DFT results

| Crystal | System | Method | Remark | Lattice thermal conductivity κ_L at 300 K in the mass-only approximation for defect scattering [W/m·K] | κ_lat at 300 K with the defect modeled as a pure force-constant perturbation [W/m·K] |
|---|---|---|---|---|---|
| 4H-CSi | Cr dopant on a C site, 4H structure, k-site C replaced by Cr at 1x10^20 cm^-3, charge-neutral, spin state 2S = 2, relaxed to an off-site interstitial-plus-vacancy-type configuration, average over all directions | HSE06 (partly with r2SCAN force constants) + T-matrix and Boltzmann transport | the same calculation in r2SCAN missed its lab check; leaves out scattering by the defect's spin or reorientation; from a small supercell, whose images affect the defect strongly | 265 | 189 |